DFT results

Task: estimate the DD-PBE0 result for rhombohedral RbCN (R3m).
Answer: E_onset (α = 10 μm⁻¹) 9.941 eV, spectral reflectance at 589 nm 3.763 %, refractive index at 589 nm 1.481, imaginary refractive index (589 nm) 0.000, refractive index at 193 nm 1.570 and imaginary refractive index (193 nm) 0.000

Task: estimate the EV93 result for trigonal HgZnMg4As4 (P3m1) ((1,1) superlattice).
Answer: E_onset (α = 10 μm⁻¹) 1.560 eV, spectral reflectance at 589 nm 42.90 %, refractive index at 589 nm 4.341, imaginary refractive index (589 nm) 1.373, refractive index at 193 nm 0.942 and imaginary refractive index (193 nm) 2.400

Task: estimate the DFT (PBEsol) result for reidite (ZrSiO4) (I41/a).
Answer: E_onset (α = 10 μm⁻¹) 4.441 eV, spectral reflectance at 589 nm 14.28 %, refractive index at 589 nm 2.215, imaginary refractive index (589 nm) 0.000, refractive index at 193 nm 2.777 and imaginary refractive index (193 nm) 0.648
Measurements on ZrSiO4 (zircon) find a refractive index of 1.923 (at 589 nm, birefringent).

Task: estimate the DFT (PBEsol) result for orthorhombic GaAlTe3 (Imm2) ((1,1) superlattice).
Answer: E_onset (α = 10 μm⁻¹) 2.259 eV, spectral reflectance at 589 nm 31.61 %, refractive index at 589 nm 3.534, imaginary refractive index (589 nm) 0.333, refractive index at 193 nm 1.339 and imaginary refractive index (193 nm) 2.279